Simulation summary

Task: estimate the HSE06-D3(BJ)//r2SCAN+rVV10 result for the reaction O-H* + ZnMe2 → O-ZnMe* + CH4 (first ligand exchange) on hydroxylated monoclinic HfO2(-111), with 2.3 terminal OH and 2.3 bridging OH per nm² (1.31 nm² cell) (remark: the reference surface relaxed to a lower form).
Answer: lowest unoccupied level of the slab (after the step, with any gaseous product gone, relative to vacuum) -1.44 eV

Task: estimate the rev-vdW-DF2 on r2SCAN+rVV10 geometries result for single Pt atom on suspended 1H-MoS₂ monolayer with a nearest opposite-face pair of S vacancies at 4% biaxial tension (remark: the same calculation in r2SCAN+rVV10 missed its lab check).
Answer: binding energy (at its deepest site, against the free atom, positive if bound) 5.89 eV and energy relative to an adatom on the pristine sheet (at its deepest site) -2.53 eV

Q: What does HSE06-D3(BJ)//r2SCAN+rVV10 with a CCSD(T) cluster correction give for the reaction O-H* + SiMe4 → O-SiMe3* + CH4 (first ligand exchange) on SiO₂ (amorphous, OH coverage 4.1 nm⁻²) (simulation cell of area 1.45 nm²) (remark: not checked against measurements; one patch of a glass that a learned potential made; the reference surface relaxed to a lower form)?
A: The adsorption energy before reaction (negative if bound) is -0.69 eV, the reaction energy (from the separated reactants to the separated products) is -1.61 eV, the reaction energy (from the separated reactants to the adsorbed products, before desorption) is -1.86 eV and the desorption energy of the gaseous product is 0.26 eV.

Q: What does PBE0-D3(BJ)/SMD//B3LYP-D4 give for the aqueous oxidation of the Si-Si bond of SiF3-Si(SiH3)(GeH3)2 (a cluster model of SiGe) by HO2⁻ (3 further explicit waters, etchant at 1 mol/L, multistep oxidation) (remark: this method missed its lab check)?
A: The Gibbs energy of the reactant complex relative to the separated reactants (25 °C) is 23.9 kJ/mol, the Gibbs energy of the intermediate relative to the separated reactants (adduct, 25 °C) is -51.3 kJ/mol, the Gibbs energy of the second transition state relative to the separated reactants (Si-O forms, Si-Si breaks, O-O breaks and H transfer, 25 °C) is -28.0 kJ/mol and the Gibbs energy of the product complex relative to the separated reactants (25 °C) is -545.1 kJ/mol.